Computed values

Within DFT-PBE, a tin-on-indium substitution (site 6 of 6) in AsIn2P (Cm, no. 8) (8.33% Sn) is found to have a lattice constant a of 22.39 Å, a lattice constant b of 4.313 Å, a lattice constant c of 7.475 Å, a mean distance from the doped site to its 4 nearest neighbours of 2.652 Å and a change in volume per atom of 1.181 %. A silicon-on-aluminum substitution (next to 6 Al, 3 Cu and 3 Rh) in Al2Cu2Rh (R3m, no. 160) (12.5% Si) was studied in DFT-r2SCAN, where its lattice constant a equals 2.753 Å, its lattice constant c equals 30.39 Å, its mean distance from the doped site to its 12 nearest neighbours equals 2.634 Å and its change in volume per atom equals -0.435 %. An oxygen-on-nitrogen substitution (next to 4 Sc and 2 Y) in N5Sc4Y (I4/m, no. 87) (20% O) was studied in DFT-r2SCAN, where its lattice constant a equals 7.260 Å, its lattice constant c equals 4.554 Å, its mean distance from the doped site to its 6 nearest neighbours equals 2.337 Å and its change in volume per atom equals -1.130 %. Within DFT-PBE, a lead-on-gallium substitution in CuAu-ordered AsGa2Sb (P-4m2, no. 115) (1 in 16) is found to have a lattice constant a of 4.273 Å, a lattice constant c of 6.039 Å, a mean distance from the doped site to its 4 nearest neighbours of 2.855 Å and a change in volume per atom of 2.747 %. Within DFT-PBE, InGaAlP3 (P3m1) is found to have a lattice constant a of 3.995 Å, a lattice constant c of 9.827 Å, a density of 3.722 g/cm³, a mean distance to the nearest neighbour of 2.410 Å and a shortest distance between two atoms of 2.367 Å. Within DFT-PBE, a vanadium-on-tungsten substitution in Nb2W (P-3m1, no. 164) (under +1% of biaxial strain in the (0001) plane ({111} on the underlying cubic axes), 1 in 9) is found to have a lattice constant a of 4.647 Å, a lattice constant c of 2.776 Å, a mean distance from the doped site to its 8 nearest neighbours of 2.818 Å and a change in volume per atom of -0.284 %. Within DFT-PBEsol, a (110) film of NiCuAl (about 12 Å thick) is found to have a lattice constant a of 4.127 Å, a lattice constant b of 8.242 Å, a mean distance to the nearest neighbour of 2.426 Å and a height between the outermost atoms of 10.50 Å. Within DFT-PBE, B substituting for Si (site 4 of 4) in GeSi7 (P-4m2) (under -3% of biaxial strain in the (001) plane, 1 in 28) is found to have a lattice constant a of 3.780 Å, a lattice constant c of 11.07 Å, a mean distance from the doped site to its 4 nearest neighbours of 2.071 Å and a change in volume per atom of -1.281 %. Within DFT-PBE, InN4ScY2 (R-3m, no. 166) is found to have a lattice constant a of 3.387 Å, a lattice constant c of 32.52 Å, a density of 6.067 g/cm³, a mean distance to the nearest neighbour of 2.363 Å and a shortest distance between two atoms of 2.336 Å. CdZnO2 (R3m) was studied in DFT-r2SCAN, where its lattice constant a equals 3.373 Å and its lattice constant c equals 17.08 Å. A tin-on-molybdenum substitution (site 2 of 2) in MoSSeTe2W (P1, no. 1) (1 in 4) was studied in r²SCAN+D3(BJ), where its lattice constant a equals 3.398 Å, its lattice constant b equals 5.901 Å, its lattice constant c equals 14.28 Å, its mean distance from the doped site to its 6 nearest neighbours equals 2.789 Å and its change in volume per atom equals 2.532 %. GaN2Sc (Fd-3m, no. 227) was studied in DFT-PBEsol, where its lattice constant a equals 8.707 Å, its density equals 5.744 g/cm³, its mean distance to the nearest neighbour equals 2.162 Å and its shortest distance between two atoms equals 2.148 Å. IGZO (InGaZnO4) (Imma, no. 74) was studied in DFT-PBEsol, where its lattice constant a equals 6.036 Å, its lattice constant b equals 6.177 Å and its lattice constant c equals 8.641 Å. BMg6NZn2 (P4/mmm, no. 123) was studied in DFT-PBE, where its lattice constant a equals 4.447 Å and its lattice constant c equals 8.819 Å. A gallium-on-beryllium substitution in β-beryllium oxide (1 in 16) was studied in DFT-r2SCAN, where its lattice constant a equals 4.698 Å, its lattice constant c equals 2.740 Å, its mean distance from the doped site to its 4 nearest neighbours equals 1.970 Å and its change in volume per atom equals 5.860 %. Sb substituting for Si in Nb4C3Si (P63/mmc) (16.7% Sb) was studied in DFT-PBEsol, where its lattice constant a equals 3.156 Å, its lattice constant c equals 23.10 Å, its mean distance from the doped site to its 6 nearest neighbours equals 2.813 Å and its change in volume per atom equals 1.328 %.